Calculated properties

- interstitial H near the interface of nitrided SiO$_2$ on 4H-SiC(11$\bar{2}$0), 3.7 Å deep in the 4H-SiC at interface 1, +1 charge state bonded to 1 C + 1 Si, -1 charge state bonded to 3 Si: HSE06 (remark: one site in one model; this method missed its lab check) transition level above valence band of 4H-SiC (+1/-1) 1.87 eV, transition level below conduction band of 4H-SiC (+1/-1) 1.26 eV, transition level above valence band of amorphous SiO2 (+1/-1) 4.41 eV, transition level below conduction band of amorphous SiO2 (+1/-1) 3.06 eV
- interstitial C near the interface of Al2O3 on 4H-SiC(0001), 1.1 Å into the amorphous Al2O3 from interface 1, the Si face, (0001), of 4H-SiC against Al2O3, bonded to 1 Al + 2 O at charge +2, bonded to 3 Al + 1 O at charge -2: TASK (remark: one site in one model; includes a wider rearrangement of the stack; the defect moves or rebonds away from this site; not converged with the cell's size; its depth differs with its charge; the same calculation in HSE06 missed its lab check) transition level above valence band of 4H-SiC (0/-2) 2.23 eV